Computed values

compound; system; functional; remark; ⁶⁷Zn NMR quadrupolar coupling parameter C_Q [MHz]
low-density non-crystalline InGaZnO4 (mass density 4.75 g/cm³); "Zn atom (bonded to 4 O; 3.36 Å from the defect) at an O vacancy holding one H (charge -1; as H on metal; the missing O was bonded to 2 In and 1 Ga; nearest metals Ga at 1.9 Å, In at 2.0 Å, In at 2.2 Å, Zn at 3.3 Å and Zn at 3.4 Å)"; HSE06 on r²SCAN geometries; "such values missed their lab check; a learned potential made the glass; the structure isn't a minimum in HSE06; metals trap two of the electrons, and in HSE06 such forms are almost never as stable as charge +1"; 20.9